1. ordered Cs₀.₅Rb₁.₅Se (#115): PET-OMat-S (machine-learned potential) lowest q = 0 optical phonon frequency ν_opt (minus sign if imaginary) 38.26 1/cm
2. chalcopyrite BeSiP₂: r2SCAN meta-GGA lowest q = 0 optical phonon frequency ν_opt (minus sign if imaginary) 197.8 1/cm, direction-averaged lattice contribution to the thermal conductivity at 300 K 123.3 W/(m K), κ_ph(300 K) perpendicular to the c axis 119.6 W/(m K), κ_ph ∥ c at 300 K 130.9 W/(m K), orientation-averaged phonon thermal conductivity at 300 K for isotopically pure material 125.6 W/(m K)